When gaseous TeEtF (name: ethylfluorotellurium) is calculated with G0W0@ωB97X-D3(BJ)//ωB97X-D3(BJ) (remark: not checked against measurements), the vertical ionization energy from occupied level 8 (counted from the HOMO, degenerate levels as one) is 16.1 eV, the vertical ionization energy from occupied level 9 (counted from the HOMO, degenerate levels as one) is 19.3 eV, the vertical ionization energy from occupied level 10 (counted from the HOMO, degenerate levels as one) is 21.4 eV, the vertical ionization energy from occupied level 11 (counted from the HOMO, degenerate levels as one) is 24.9 eV and the vertical ionization energy from occupied level 12 (counted from the HOMO, degenerate levels as one) is 35.5 eV.

When gaseous InF2Br (name: bromodifluoroindium) is calculated with G0W0@ωB97X-D3(BJ)//ωB97X-D3(BJ) (remark: not checked against measurements), the vertical ionization energy from occupied level 8 (counted from the HOMO, degenerate levels as one) is 26.6 eV, the vertical ionization energy from occupied level 9 (counted from the HOMO, degenerate levels as one) is 26.7 eV, the vertical ionization energy from occupied level 10 (counted from the HOMO, degenerate levels as one) is 26.9 eV and the vertical ionization energy from occupied level 11 (counted from the HOMO, degenerate levels as one) is 35.4 eV.

When gaseous SnF4(OH2) (name: aquatetrafluorotin) is calculated with G0W0@ωB97X-D3(BJ)//ωB97X-D3(BJ) (remark: not checked against measurements), the vertical ionization energy from occupied level 8 (counted from the HOMO, degenerate levels as one) is 21.6 eV, the vertical ionization energy from occupied level 9 (counted from the HOMO, degenerate levels as one) is 35.1 eV, the vertical ionization energy from occupied level 10 (counted from the HOMO, degenerate levels as one) is 36.0 eV and the vertical ionization energy from occupied level 11 (counted from the HOMO, degenerate levels as one) is 36.7 eV.

When gaseous InHBr2 (name: dibromohydridoindium) is calculated with G0W0@ωB97X-D3(BJ)//ωB97X-D3(BJ) (remark: not checked against measurements), the vertical ionization energy from occupied level 8 (counted from the HOMO, degenerate levels as one) is 26.0 eV.

We ran G0W0@ωB97X-D3(BJ)//ωB97X-D3(BJ) on gaseous Mg(OiPr)2 (name: diisopropoxomagnesium) (remark: not checked against measurements) and found that its vertical ionization energy from occupied level 8 (counted from the HOMO, degenerate levels as one) is 18.9 eV, its vertical ionization energy from occupied level 9 (counted from the HOMO, degenerate levels as one) is 22.2 eV, its vertical ionization energy from occupied level 10 (counted from the HOMO, degenerate levels as one) is 24.0 eV and its vertical ionization energy from occupied level 11 (counted from the HOMO, degenerate levels as one) is 29.4 eV.

We ran G0W0@ωB97X-D3(BJ)//ωB97X-D3(BJ) on gaseous Mg(EtCp)(OH) (name: (ethylcyclopentadienyl)(hydroxo)magnesium) (remark: not checked against measurements) and found that its vertical ionization energy from occupied level 8 (counted from the HOMO, degenerate levels as one) is 13.8 eV, its vertical ionization energy from occupied level 9 (counted from the HOMO, degenerate levels as one) is 14.9 eV, its vertical ionization energy from occupied level 10 (counted from the HOMO, degenerate levels as one) is 15.3 eV, its vertical ionization energy from occupied level 11 (counted from the HOMO, degenerate levels as one) is 15.5 eV, its vertical ionization energy from occupied level 12 (counted from the HOMO, degenerate levels as one) is 16.8 eV and its vertical ionization energy from occupied level 13 (counted from the HOMO, degenerate levels as one) is 17.7 eV.

When gaseous SbOBr3 (name: tribromooxoantimony) is calculated with G0W0@ωB97X-D3(BJ)//ωB97X-D3(BJ) (remark: not checked against measurements), the vertical ionization energy from occupied level 8 (counted from the HOMO, degenerate levels as one) is 25.0 eV, the vertical ionization energy from occupied level 9 (counted from the HOMO, degenerate levels as one) is 25.7 eV and the vertical ionization energy from occupied level 10 (counted from the HOMO, degenerate levels as one) is 28.3 eV.

We ran G0W0@ωB97X-D3(BJ)//ωB97X-D3(BJ) on gaseous Sn(OH)(OiPr) (name: hydroxo(isopropoxo)tin) (remark: not checked against measurements) and found that its vertical ionization energy from occupied level 8 (counted from the HOMO, degenerate levels as one) is 13.8 eV, its vertical ionization energy from occupied level 9 (counted from the HOMO, degenerate levels as one) is 13.9 eV, its vertical ionization energy from occupied level 10 (counted from the HOMO, degenerate levels as one) is 14.7 eV, its vertical ionization energy from occupied level 11 (counted from the HOMO, degenerate levels as one) is 15.3 eV, its vertical ionization energy from occupied level 12 (counted from the HOMO, degenerate levels as one) is 16.1 eV and its vertical ionization energy from occupied level 13 (counted from the HOMO, degenerate levels as one) is 17.0 eV.

We ran G0W0@ωB97X-D3(BJ)//ωB97X-D3(BJ) on gaseous SbCl3(NH3) (name: amminetrichloroantimony) (remark: not checked against measurements) and found that its vertical ionization energy from occupied level 8 (counted from the HOMO, degenerate levels as one) is 13.8 eV, its vertical ionization energy from occupied level 9 (counted from the HOMO, degenerate levels as one) is 17.8 eV, its vertical ionization energy from occupied level 10 (counted from the HOMO, degenerate levels as one) is 17.9 eV, its vertical ionization energy from occupied level 11 (counted from the HOMO, degenerate levels as one) is 24.0 eV, its vertical ionization energy from occupied level 12 (counted from the HOMO, degenerate levels as one) is 24.6 eV and its vertical ionization energy from occupied level 13 (counted from the HOMO, degenerate levels as one) is 25.4 eV.